1. Pb<sub>2</sub>MgSnSe<sub>4</sub> [No. 10]: PBEsol formation energy per atom -0.7 eV atom⁻¹